AuV4SiC2 (space group P-6m2); DFT (r2SCAN); PDOS(EF) of vanadium 3d orbitals per eV per atom of V 0.97; PDOS(EF) of gold 5d orbitals per eV per atom of Au 0.21; PDOS(EF) of silicon 3p orbitals per eV per atom of Si 0.29; PDOS(EF) of carbon 2p orbitals per eV per atom of C 0.064
YFe8Al4 (space group I4/mmm); DFT (r2SCAN); PDOS(EF) of yttrium 4d orbitals per eV per atom of Y 0.46; PDOS(EF) of iron 3d orbitals per eV per atom of Fe 0.64; PDOS(EF) of aluminum 3p orbitals per eV per atom of Al 0.34
AlFeIr2 (space group P4/mmm); DFT (r2SCAN); PDOS(EF) of iridium 5d orbitals per eV per atom of Ir 0.18; PDOS(EF) of iron 3d orbitals per eV per atom of Fe 0.55; PDOS(EF) of aluminum 3p orbitals per eV per atom of Al 0.064
SnCu4Sr2Sb3 (space group P-4m2); DFT (r2SCAN); PDOS(EF) of strontium 4d orbitals per eV per atom of Sr 0.21; PDOS(EF) of copper 3d orbitals per eV per atom of Cu 0.15; PDOS(EF) of tin 5s orbitals per eV per atom of Sn 0.070; PDOS(EF) of tin 5p orbitals per eV per atom of Sn 0.48; PDOS(EF) of antimony 5s orbitals per eV per atom of Sb 0.030; PDOS(EF) of antimony 5p orbitals per eV per atom of Sb 0.47
TaSnO3 (space group C2); DFT (r2SCAN); PDOS(EF) of tin 5s orbitals per eV per atom of Sn 0.00; PDOS(EF) of tin 5p orbitals per eV per atom of Sn 0.040; PDOS(EF) of tantalum 5d orbitals per eV per atom of Ta 0.001; PDOS(EF) of oxygen 2p orbitals per eV per atom of O 0.001
Ag7Cr (space group Fm-3m); DFT (r2SCAN); PDOS(EF) of chromium 3d orbitals per eV per atom of Cr 0.23; PDOS(EF) of silver 4d orbitals per eV per atom of Ag 0.035
RhGaCoS4 (space group P4_122); DFT (r2SCAN); PDOS(EF) of cobalt 3d orbitals per eV per atom of Co 0.76; PDOS(EF) of gallium 4s orbitals per eV per atom of Ga 0.029; PDOS(EF) of gallium 4p orbitals per eV per atom of Ga 0.094; PDOS(EF) of rhodium 4d orbitals per eV per atom of Rh 0.14; PDOS(EF) of sulfur 3p orbitals per eV per atom of S 0.15
UCo2P2 (space group P4/nmm); DFT (r2SCAN); PDOS(EF) of uranium 6d orbitals per eV per atom of U 0.24; PDOS(EF) of uranium 5f orbitals per eV per atom of U 0.93; PDOS(EF) of cobalt 3d orbitals per eV per atom of Co 0.30; PDOS(EF) of phosphorus 3p orbitals per eV per atom of P 0.12